With optB86b-vdW, we obtain for La1 Ni2 Ti1 (space group Amm2, #38) (remark: doubtful: it includes the strain energy of another functional's geometry) a formation energy of -0.19 eV atom⁻¹.
Calculations on HfTa2CN2 (space group I4mm) with DFT (PBEsol) yield a formation energy of -1.21 eV atom⁻¹.
Calculations on Pd1 Pt2 Y1 (space group P4/mmm, #123) with r2SCAN meta-GGA yield a formation energy of -1.02 eV atom⁻¹.
Calculations on Nb1 S2 Se2 W1 (space group R3m, #160) with r2SCAN meta-GGA (remark: doubtful: it includes the strain energy of another functional's geometry) yield a formation energy of -0.91 eV atom⁻¹.
With PET-OMat-S (machine-learned potential), we obtain for As1 Sc2 Te1 (space group P6₃/mmc, #194) a formation energy of -1.35 eV atom⁻¹.
Calculations on Ag2 Sb1 Sn1 (space group Fm3̄m, #225) with MACE-MPA-0 (machine-learned potential) yield a formation energy of 0.12 eV atom⁻¹.
Calculations on Lu1 Mo2 Si2 (space group I4/mmm, #139) with BLYP (remark: doubtful: it includes the strain energy of another functional's geometry) yield a formation energy of -0.28 eV atom⁻¹.
Calculations on Cd2 Hg1 Se1 Te2 (space group P3m1, #156) with WC (remark: doubtful: it includes the strain energy of another functional's geometry) yield a formation energy of -0.33 eV atom⁻¹.
With r²SCAN+D3(BJ)-ATM, we obtain for Al1 Ge1 N2 Ti4 (space group P6̄m2, #187) a formation energy of -1.33 eV atom⁻¹.
Calculations on N1 Nb1 O1 (space group I4₁md, #109) with HSE06 hybrid DFT (remark: doubtful: it includes the strain energy of another functional's geometry) yield a formation energy of -1.76 eV atom⁻¹.
Calculations on SnSi5C6 (space group P3m1) with rev-vdW-DF2 (remark: doubtful: it includes the strain energy of another functional's geometry) yield a formation energy of -0.01 eV atom⁻¹.
Calculations on Al3 Rh1 (space group P6₃/mmc, #194) with MS-B86bl yield a formation energy of -0.67 eV atom⁻¹.
Calculations on laitakarite (Bi4Se3) (space group R-3m) with optB86b-vdW (remark: doubtful: it includes the strain energy of another functional's geometry) yield a formation energy of -0.28 eV atom⁻¹.
Calculations on NbWCN (space group I41md) with vdW-DF2 yield a formation energy of -0.26 eV atom⁻¹.
Calculations on ordered Nb₀.₈₇₅Ta₀.₁₂₅ (space group I4/mmm, #139) with HSE06 hybrid DFT (remark: doubtful: it includes the strain energy of another functional's geometry) yield a formation energy of 0.01 eV atom⁻¹.
With PET-OMAD-S (machine-learned potential), we obtain for Ag5 Zn1 (space group P4/mmm, #123) a formation energy of -0.03 eV atom⁻¹.
With LAK, we obtain for ScPdSi (space group P63/mmc) a formation energy of -0.79 eV atom⁻¹.
With HSE06 hybrid DFT, we obtain for Ag1 Mo1 Pt2 (space group P4/mmm, #123) (remark: doubtful: it includes the strain energy of another functional's geometry) a formation energy of -0.24 eV atom⁻¹.
Calculations on ordered MgSe₀.₂₅Te₀.₇₅ (space group Pm, #6) with PBEsol+D3 yield a formation energy of -0.90 eV atom⁻¹.
With PET-MAD-S 1.6 (machine-learned potential), we obtain for HfWS2Te2 (space group P3m1) (remark: doubtful: it includes the strain energy of another functional's geometry) a formation energy of -0.74 eV atom⁻¹.
Calculations on Zr4Rh4Bi3Sb (space group P-43m) with r2SCAN meta-GGA yield a formation energy of -0.92 eV atom⁻¹.
Calculations on Cd1 Mg1 S1 Se1 (space group R3m, #160) with DFT-LDA (remark: doubtful: it includes the strain energy of another functional's geometry) yield a formation energy of -0.97 eV atom⁻¹.
Calculations on Cd5 Mg2 S7 (space group R3m, #160) with DFT (PBEsol) yield a formation energy of -0.86 eV atom⁻¹.
Calculations on C5 N1 Nb2 Ta4 (space group Cm, #8) with HSE06 hybrid DFT yield a formation energy of -0.42 eV atom⁻¹.
As measured, Li2WO4 (hexagonal, R-3) has a formation enthalpy of -1603.7 kJ/mol, or -2.3745 eV/atom (298 K). With DFT (PBEsol), we obtain for Li2WO4 (space group Fd-3m) a formation energy of -2.27 eV atom⁻¹.
Calculations on Al1 In1 O3 (space group Pm3̄m, #221) with SevenNet-l3i5 (machine-learned potential) yield a formation energy of -1.85 eV atom⁻¹.
With PET-OMAD-S (machine-learned potential), we obtain for Ag2 Hg1 Sn1 Te4 (space group I4̄2m, #121) a formation energy of -0.09 eV atom⁻¹.
Calculations on Ca1 O4 Sn3 (space group P6̄2c, #190) with HSE06 hybrid DFT yield a formation energy of -1.59 eV atom⁻¹.
As measured, Hg1 Te1 (F-43m) has a formation enthalpy of -33.9 kJ/mol (298 K). With DFT (PBEsol), we obtain for Hg1 Te1 (space group P4₂/mnm, #136) a formation energy of -0.10 eV atom⁻¹.
With RPA@r²SCAN, we obtain for ScHf2B6 (space group P6/mmm) a formation energy of -0.99 eV atom⁻¹.
Calculations on As4 Be2 Si1 Sn1 (space group I4̄, #82) with PET-MAD-S 1.6+D3(BJ) (machine-learned potential) yield a formation energy of -0.26 eV atom⁻¹.
With DFT (PBEsol), we obtain for Au1 Cu2 In2 (space group P3m1, #156) a formation energy of -0.09 eV atom⁻¹.